Computed values

* VCuAs (P4/nmm): PBEsol Debye temperature derived from elastic moduli 353.1 K
* CoIr3Sb4S4 (R3): PBEsol Debye temperature derived from elastic moduli 391.4 K
* NbIrCo2 (P4/mmm): PBEsol Debye temperature derived from elastic moduli 497.0 K
* NaRhSe2 (R-3m): PBEsol Debye temperature derived from elastic moduli 266.4 K
* Li3Lu2ScSe6 (P-31m): PBEsol Debye temperature derived from elastic moduli 277.5 K
* Zn2ZrTi (P4mm): PBEsol Debye temperature derived from elastic moduli 348.1 K
* K2SnCd2Te4 (C2/m): PBEsol Debye temperature derived from elastic moduli 151.2 K
* AgInSiS4 (I-4): PBEsol Debye temperature derived from elastic moduli 266.5 K